{"compound": "monoclinic HfO₂", "system": "Nb atom occupying a Hf lattice site paired with a Si atom occupying a Hf lattice site (Nb_{Hf}–Si_{Hf}), q = -1, S = 1, approximate C1 symmetry", "method": "PBEsol on HSE06 geometries", "combined contribution of all hafnium atoms to the net spin magnetisation [electrons]": 0.19, "combined contribution of all niobium atoms to the net spin magnetisation [electrons]": 1.30, "combined contribution of all oxygen atoms to the net spin magnetisation [electrons]": 0.49, "combined contribution of all silicon atoms to the net spin magnetisation [electrons]": 0.03}